Computed values

PBEsol gives TaHfGe (1 0 0) [I4/mmm, #139] (7.7 Å film) a work function Φ of 4.29 eV. vdW-DF2 predicts that Cu8Rh (1 1 0) [I4/mmm, #139] (21.5 Å film) has a work function Φ of 4.94 eV. r2SCAN+SOC gives Ru2YbGe2 (1 0 0) [I4/mmm, #139] (6.3 Å film) a work function Φ of 4.32 eV. PBEsol predicts that ZnTaTiC (11-20) [R3m, #160] (9.2 Å film) has a work function Φ of 3.30 eV. HSE06 predicts that NbHf2CN2 (1 1 0) [I4mm, #107] (11.2 Å film) has a work function Φ of 2.68 eV. PBEsol predicts that a (001) film of Ni4Au2Si7 (about 8 Å thick, with Pd for the outermost Ni) has a work function Φ of 4.97 eV. HSE06 gives Rh2YAs2 (1 0 0) [P4/nmm, #129] (6.2 Å film) a work function Φ of 4.28 eV. r2SCAN+rVV10 predicts that NiTiBaAs2 (1 0 0) [I-4m2, #119] (12.0 Å film) (remark: doubtful) has a work function Φ of 3.85 eV. LDA predicts that the (100) surface of Ni2CuAl [I4/mmm] (3.7 Å film) has a work function Φ of 4.93 eV. HSE06 predicts that the (001) surface of FePt2Ni6 [C2/m] (14.4 Å film) has a work function Φ of 4.71 eV. HSE06 gives AuCaSr2 (1 0 0) [Pnma, #62] (11.9 Å film) a work function Φ of 2.64 eV. optB88-vdW gives GaCuHf4 (1 0 1) [P4/mcc, #124] (6.1 Å film) a work function Φ of 3.92 eV. r2SCAN+D3(BJ) gives Pt2IrY3Mg3 (10-10) [P-62m, #189] (18.9 Å film) a work function Φ of 3.11 eV. r2SCAN+D3(BJ)+SOC gives AlAuCaSr (1 1 0) [Amm2, #38] (9.4 Å film) a work function Φ of 3.02 eV. r2SCAN predicts that PdPtHfMg (1 1 0) [F-43m, #216] (11.4 Å film) has a work function Φ of 4.08 eV. BEEF-vdW gives InPd8 (1 1 0) [I4/mmm, #139] (17.6 Å film) a work function Φ of 5.23 eV. MS-PBEl predicts that a (001)-oriented slab of CoTi2 (about 10 Å thick ({100} on the underlying cubic axes)) (remark: doubtful) has a work function Φ of 3.72 eV. r2SCAN predicts that the (110) surface of Fe4Pd4Ni [I4/mmm] (11.4 Å film) has a work function Φ of 4.54 eV. r2SCAN+rVV10 predicts that the (100) surface of La2Ni4P3 [I-4m2] (5.9 Å film) has a work function Φ of 3.76 eV. LDA gives IrMo (1 1 0) [P4/mmm, #123] (9.7 Å film) a work function Φ of 4.94 eV. HISS+SOC predicts that MoWNb (1 1 0) [C2/m, #12] (7.8 Å film) has a work function Φ of 4.02 eV. optB88-vdW gives the (0001) surface of Mg4Zn3 [P63/m] (4.6 Å film) a work function Φ of 3.39 eV. PBEsol predicts that FeMn4Ta5 (1 1 0) [P4/mmm, #123] (8.6 Å film) has a work function Φ of 4.71 eV. r2SCAN gives HfY4N5 (1 1 0) [I4/m, #87] (16.0 Å film) a work function Φ of 1.89 eV.